First-principles data

Crystal & Symmetry & Case & Method & Remark & Bulk modulus B$_0$ [GPa] \\
\hline
CaLaFe$_4$Ge$_4$ & P4/mmm, no. 123 & - & PBEsol & - & 114 \\
CS$_2$ & Cmce, no. 64 & P = 0.5 GPa & HSE06+D3 & - & 7 \\
RbRhS$_2$ & R3m, no. 160 & - & r²SCAN & - & 71 \\
Ag$_2$Tl & Cmcm, no. 63 & - & PBEsol & - & 69 \\
ScB$_6$As$_7$ & R3, no. 146 & at the lattice parameters of AlB$_6$As$_7$ & r²SCAN & - & 131 \\
NiCr$_2$SnO$_6$ & R3, no. 146 & - & rigid-ion Morse (force field) & - & 205 \\
Sr2HgPAs & Cmc21 & - & r²SCAN & - & 46 \\
AgW$_3$ & Fm-3m, no. 225 & - & EAM (force field) & doubtful: the cell is unstable against strain in DFT & 283 \\